Simulation summary

Task: estimate the HSE06 on r2SCAN geometries result for an In atom (with a share of the trapped electrons; neighbours O at 2.09, 2.18, 2.23 and 2.28 Å; nearest metal Zn at 2.81 Å; 1.86 Å from the defect) at an O vacancy (charge 0; the missing O was bonded to 2 In and 1 Zn; nearest metals Zn at 1.6 Å, In at 1.9 Å, In at 1.9 Å, Ga at 3.3 Å and Zn at 3.6 Å) in amorphous InGaZnO$_{4}$ quenched at 3 K/ps (remark: such values missed their lab check, which had only other elements; a learned potential made the glass).
Answer: indium-115 quadrupolar coupling C_Q 140 MHz and electric-field-gradient (EFG) asymmetry η 0.83